formula; space group; system; functional; remark; result
two-atom system of uncharged Si and Sn in free space; -; lowest electronic state found, relative to the separate atoms; scalar-relativistic CCSD(T); not checked against measurements; "interaction energy at a separation of 1.3 Å 30.85 eV; interaction energy at a separation of 1.4 Å 20.23 eV; interaction energy at a separation of 1.5 Å 12.89 eV; interaction energy at a separation of 1.6 Å 7.764 eV; interaction energy at a separation of 1.8 Å 1.779 eV; interaction energy at a separation of 2 Å -0.833 eV"
gas-phase reaction Si(vinyl)F3 → SiHF3 + C2H2; -; -; r²SCAN-D4//PBE0-D3(BJ); not checked against measurements; reaction enthalpy ΔHr at T = 298 K 201.8 kJ mol⁻¹
amorphous InGa3Zn2O8 capped with amorphous HfO2; -; "Zn atom (bonded to 4 O at 1.99 to 2.02 Å; 1.0 Å into the amorphous InGa3Zn2O8 from the interface) in a stack"; PBEsol ΔSCF on HSE06 geometries; "atoms' shifts narrowly missed their lab check; one small model of the interface"; "Zn 2p core-electron binding energy shift (ΔCEBE), with the a-InGa3Zn2O8 interior average set to zero 0.08 eV; Zn 2p binding-energy shift in the initial-state approximation, referenced to the mean line inside the amorphous InGa3Zn2O8 layer 0.24 eV; final-state (relaxation) component of the Zn 2p chemical shift referenced to the mean peak position inside the amorphous InGa3Zn2O8 -0.16 eV"
fluorinated β-Ga2O3(010), with 11.6 F per nm²; -; reaction Ga* + 3 F* + 2 HCOOH(g) → Ga vacancy + GaF(HCOO)2(g) + 2 HF(g) at a top Ga atom (originally bonded to 3 F and 2 O), 1.37 nm² cell; ωB97M-V//r²SCAN+rVV10; "r2SCAN+rVV10 missed its lab check on which materials etch; the surface is metastable, as it has a lower form"; ΔE_overall per atom removed 4.34 eV
OH-terminated amorphous Ta2O5 (4.7 OH nm⁻²); -; "HfCl4 adsorbed on a full inhibitor layer of ethanol (bound by EtOH + OH* → C2H5O* + H2O; 4.7 per nm²), less one molecule per cell,, 1.27 nm² cell"; HSE06-D3(BJ)//r²SCAN+rVV10; "not checked against measurements; one patch of a glass that a learned potential made; the slab has a lower form"; molecular adsorption energy (negative if bound) -1.41 eV
3.12 cat.% Si-doped tetragonal ZrO2 (P42/nmc) with 3.12% uncompensated O vacancies per O site; -; stress-free, one quasi-random Zr31SiO62 cell; DFT (r2SCAN); not checked against measurements; "minimum pseudocubic lattice parameter 5.080 Å; intermediate axis length of the pseudocubic unit cell 5.081 Å; largest pseudocubic lattice parameter 5.194 Å"
the aqueous cleavage of the Si-N bond of Si(OH)3-N(SiH3)2 (a cluster model of silicon nitride) by water (helped by HF); -; 3 further explicit waters, etchant at 1 mol/L, associative path; ωB97M-V/SMD//B3LYP-D4; "this method missed its lab check; ωB97M-V's Si-N barriers are far below those from measured etch rates"; "gas-phase electronic contribution to ΔG‡ at 25 °C -4.0 kJ mol⁻¹; solvation part of ΔG_act (continuum model, T = 25 °C) 8.6 kJ mol⁻¹; ΔZPE‡ at 25 °C 15.9 kJ mol⁻¹; thermal enthalpy part of the Gibbs energy barrier at 25 °C -4.0 kJ mol⁻¹; entropic barrier −TΔS‡ at 25 °C 64.0 kJ mol⁻¹"
polar Pca2₁ phase of ZrO2 with 3.12 cat.% La and F on 1.56% of anion sites; -; stress-free, one quasi-random Zr31LaO63F cell, single domain, axis 1 the long one and 3 along the polarization as counted from fluorite; r²SCAN+rVV10; not checked against measurements; "stiffness matrix element C11 358 GPa; stiffness matrix element C22 378 GPa; stiffness matrix element C33 361 GPa; stiffness matrix element C23 126 GPa; stiffness matrix element C13 107 GPa; stiffness matrix element C12 143 GPa"
HfF4 in the amorphous phase; -; reaction Hf* + 4 F* + 2 Ga(NMe2)3(g) → Hf vacancy + HfF2(NMe2)2(g) + 2 GaF(NMe2)2(g) at a top Hf atom (originally bonded to 6 F), 1.39 nm² cell; HSE06-D3(BJ)//r²SCAN+rVV10; "r2SCAN+rVV10 missed its lab check on which materials etch; one site of one small amorphous model"; ΔE_overall per atom removed 3.50 eV
gaseous AlCl3(OH2)⁻; -; doublet, in loosely held pieces, anion of: aquatrichloroaluminium; ωB97X-D3(BJ); -; "minimum Al-Cl distance 2.164 Å; r(Al-O) 1.736 Å"
the reaction Si2H6* + Cl* → SiH3SiH2* + HCl* on Si-terminated PtSi(011) (axes b < a < c); -; -; r²SCAN+rVV10//rev-vdW-DF2; "the same calculation in rev-vdW-DF2 missed its lab check; only an estimate, as no saddle converged"; Ea relative to separately adsorbed reactants 0.70 eV
the gas-phase silylation SiH3N(CH3)2 + SiH4 → CH3N(CH3)SiH2SiH3 + H2; -; -; r²SCAN-D4//ωB97X-D3(BJ); not checked against measurements; enthalpy change of the reaction at 298 K 10.5 kJ mol⁻¹
C2H4 on clean CoSi2(111) with a Si-Co-Si trilayer termination; -; coverage 0.91 per nm², intact; r²SCAN+rVV10; "not checked against measurements; distant slab atoms move, so it may depend on the cell's size"; binding energy to the surface (negative if bound) -1.31 eV
Ta(NMe2)5 adsorbed on Si(111), with one H on each top Si atom; -; coverage 0.87 per nm², intact; r²SCAN+rVV10; -; "shortest adsorbate-surface H···H contact (non-bonded) 2.31 Å; largest adsorption-induced change in Ta-N bond length 0.015 Å"
MgO; Fm-3m; vacancy of Mg next to interstitial H, charge -1, atom: O with 1 H at 0.99 Å and 5 Mg at 2.16 to 2.23 Å, 1.0 Å from the defect; PBEsol ΔSCF on r²SCAN geometries; such values missed their lab check; binding-energy shift of the O 1s photoemission peak from its position in the defect-free material 1.80 eV
scission of chemisorbed COOH into adsorbed CO and adsorbed OH on CsCl-type RuSi(110) with Ru/Si termination; -; -; r²SCAN+rVV10//rev-vdW-DF2; not checked against measurements; reaction energy with each species adsorbed separately -0.93 eV